compound & case & theory & remark & result \\
\hline
diffusion of subsurface C toward the Si-terminated CoSi₂(111) surface & C_sub → C_ads at 2.0 atoms nm⁻², minimum-energy sites, subsurface site taken within the first 2.58 Å & r2SCAN+rVV10 on rescaled rev-vdW-DF2 geometries & not checked against measurements; the thin clean slab is slightly more stable with its upper planes slid & overall energy barrier without zero-point correction 0.29 eV \\
Ta(110) with 3.3 Cl/nm² on the terrace & etch step *TaCl + *Cl → TaCl2(g) (the Ta is an adatom, and takes Cl from the terrace), simulation cell with a 1.23 nm² cross-section parallel to the surface & rev-vdW-DF2//r2SCAN+rVV10 & not checked against measurements; the open-shell product is less sure & maximum energy climb along the path through desorption, from any state to a later one 5.68 eV \\
W(110) with 0.9 Br/nm² on the terrace & etch step *WBr + *Br → WBr2(g) (the W is an adatom, and takes Br from the terrace), simulation cell with a 1.13 nm² cross-section parallel to the surface & rev-vdW-DF2//r2SCAN+rVV10 & not checked against measurements; a higher saddle may lie on the way; the open-shell product is less sure & maximum energy climb along the path through desorption, from any state to a later one 7.19 eV \\
H-terminated Si₀.₅Ge₀.₅(100)-(2×1) with one H per dimer atom & etch step (*Ge)2(*SiH)GeH + F(g) → (*Ge)2(*SiH)Ge• + HF(g) (F• taking H), computational cell spanning 1.22 nm² in the surface plane & HSE06-D3(BJ)//r2SCAN+rVV10 with a CCSD(T) cluster correction & this method missed its lab check on barriers; no saddle was found; one random arrangement of the alloy; semilocal DFT tends to lower or remove radicals' barriers & overall activation barrier including desorption (largest uphill energy difference from any state to a later one) 0.15 eV \\